Task: estimate the r²SCAN+rVV10 result for Cs<sub>3</sub>Pt<sub>2</sub> (R-3).
Answer: theoretical minimum direct band gap 0.84 eV

Task: estimate the HSE06 result for W<sub>14</sub>O<sub>41</sub>(O<sub>2</sub>) (P-1).
Answer: theoretical minimum direct band gap 1.56 eV

Task: estimate the HSE06 result for SnSi9 (Cc).
Answer: theoretical minimum direct band gap 1.23 eV and theoretical energy gap including spin-orbit interaction 1.00 eV

Task: estimate the r2SCAN result for MnReO<sub>5</sub> (I-4).
Answer: theoretical minimum direct band gap 1.20 eV

Task: estimate the HSE06 result for Na<sub>2</sub>GaIO<sub>6</sub> (P2<sub>1</sub>/c).
Answer: theoretical minimum direct band gap 2.87 eV

Q: What does HSE06 give for ZrSn2O6 (P-31m)?
A: The theoretical minimum direct band gap is 5.02 eV.

Task: estimate the HSE06 result for K<sub>6</sub>FeSi<sub>8</sub> (P-1).
Answer: theoretical minimum direct band gap 1.36 eV

Task: estimate the HSE06 result for K<sub>2</sub>Ba<sub>5</sub>F<sub>12</sub> (R-3m).
Answer: theoretical minimum direct band gap 7.42 eV

Task: estimate the HSE06 result for Y<sub>3</sub>BiO<sub>6</sub> (Ia-3).
Answer: theoretical minimum direct band gap 3.53 eV and theoretical energy gap including spin-orbit interaction 3.24 eV

Task: estimate the HSE06 result for Hg<sub>12</sub>Zn<sub>6</sub>MoO<sub>17</sub> (Cm).
Answer: theoretical minimum direct band gap 0.31 eV

Task: estimate the HSE06 result for TlHfO(AsO<sub>4</sub>) (P2<sub>1</sub>/c).
Answer: theoretical minimum direct band gap 4.88 eV and theoretical energy gap including spin-orbit interaction 4.69 eV

Task: estimate the HSE06 result for V<sub>3</sub>F<sub>14</sub> (I4/m).
Answer: theoretical minimum direct band gap 3.60 eV